MS-PBEl gives 1T-VTe₂ (P3̄m1) (magnetic moments reversed on every other (101̄0) plane) a magnetic moment per atom of 0.0 μB per atom.
HSE06 predicts that kesterite-type Cu₂ZnSnS₄ has a computed minimum vertical band gap of 1.485 eV.
HSE06 predicts that ScRhInAl₄ (P4/mmm) (remark: without LO-TO splitting) has a highest Γ-point phonon frequency of 372 cm⁻¹.
HSE06 predicts that Ru₄CoAu₄ (I4/mmm) (-3.6% biaxial (100) strain at constant perpendicular cell length) has an average DOS within approximately ±0.2 eV of the Fermi level of 0.461 states/eV per atom, a spin polarisation in the vicinity of the Fermi level of 11.64 % and a maximum site-projected spin moment of 2.493 Bohr magnetons.